Computed values

Q: What does HSE06 ΔSCF on r²SCAN geometries give for an In atom (neighbours O at 2.07, 2.13, 2.19, 2.22, 2.25 and 2.36 Å; nearest metal Ga at 3.17 Å; 2.63 Å from the defect) at interstitial H (charge +1; as a hydroxyl; nearest metals Zn at 2.4 Å, In at 2.6 Å, In at 2.7 Å, In at 2.8 Å and In at 2.8 Å) in melt-quenched amorphous InGaZnO$_4$ (quench rate 3 K/ps) (remark: not checked against measurements; a learned potential made the glass; without the cell's charged background, about 0.2 eV higher per unit of positive charge)?
A: The core-electron binding energy shift ΔCEBE of In 3d from the In mean in the defect-free film is -0.08 eV.